Computed values

formula & symmetry & system & functional & remark & isotropic ³³S hyperfine constant [MHz] & b(³³S) [A∥ = a + 2b] [MHz] \\
\hline
monoclinic HfO2 & P21/c & S on O's site next to Ti on Hf's site, charge +1, spin 1/2, on the O site with 3 Hf at a mean 2.08 Å, about C1 symmetry, nucleus: S with 1 O at 2.27 Å, 1 Ti at 2.32 Å and 3 Hf at 2.49 to 2.87 Å, part of the defect and with the most spin & r2SCAN on HSE06 geometries & this charge is never the stable one; the isotropic part lacks core polarization & 61.7 & 50.9 \\
quartz (SiO2) & No. 154 & (H_i + S_O) complex, charge 0, spin 1/2, about C1 symmetry, nucleus: S with 2 Si at 2.08 to 2.09 Å and 1 H at 2.21 Å, part of the defect, 2.21 Å from the atom with the most spin & r2SCAN on HSE06 geometries & this charge is never the stable one; the isotropic part lacks core polarization & 32.1 & 16.9 \\